DFT results

Calculations on CaCo2Ag3 (space group P6/mmm) with DFT-PBE yield a largest spin moment on one atom of 1.490 μB. Calculations on InMnBr<sub>3</sub> (space group R3m) with LAK (remark: not the ground state) yield a largest spin moment on one atom of 4.534 μB. With PBE+U, we obtain for Sr<sub>3</sub>ZnV<sub>2</sub>O<sub>9</sub> (space group P-3m1) a largest spin moment on one atom of 0.000 μB. Calculations on La2TiFeO6 (space group P4/mmm) (at 5 GPa) with DFT-PBEsol (remark: doubtful) yield a largest spin moment on one atom of 1.332 μB. With DFT-PBEsol, we obtain for Sc<sub>5</sub>NiN<sub>6</sub> (space group P-3m1) a largest spin moment on one atom of 0.573 μB. Calculations on MnCr<sub>2</sub>O<sub>4</sub> (space group F-43m) with DFT-PBEsol yield a largest spin moment on one atom of 4.312 μB. With DFT (LDA), we obtain for Sb2RuAlO6 (space group C2/m) (at 3 GPa) (remark: doubtful) a largest spin moment on one atom of 0.001 μB. Calculations on CaMnF<sub>2</sub>I<sub>2</sub> (space group R-3m) (keeping the CaHgF<sub>2</sub>I<sub>2</sub> lattice) with RPBE yield a largest spin moment on one atom of 4.363 μB. With DFT-PBE, we obtain for NaMn2InTe4 (space group I-42m) (+4.5% uniaxial strain along [110]) a largest spin moment on one atom of 4.145 μB, an energy relative to the unstrained cell of 4.839 meV/atom and a uniaxial stress, positive in tension of 1.029 GPa. With DFT-r2SCAN, we obtain for Cr<sub>3</sub>AsO<sub>7</sub> (space group R3m) a largest spin moment on one atom of 2.940 μB. With DFT-HSE06, we obtain for PbRuO<sub>3</sub> (space group Pm-3m) a largest spin moment on one atom of 1.093 μB. Calculations on SrFeCO<sub>2</sub> (space group P4/mmm) (FM state) with DFT-HSE06 yield a largest spin moment on one atom of 3.098 μB. With PBE+rVV10L+U, we obtain for CdMnTe2 (space group Cmmm) a largest spin moment on one atom of 4.524 μB. With DFT-PBEsol, we obtain for europium calcium titanium oxide (EuCaTi₂O₆) (space group P4/mmm, no. 123) a largest spin moment on one atom of 6.464 μB. Calculations on CuGa2O4 (space group Fd-3m) (on the lattice of MnGa2O4) with DFT-PBE yield a largest spin moment on one atom of 0.570 μB. Calculations on NiBrI (space group R3m) ((0001) biaxial strain, ε = +4.5%) with vdW-DF-C09 yield a largest spin moment on one atom of 1.288 μB.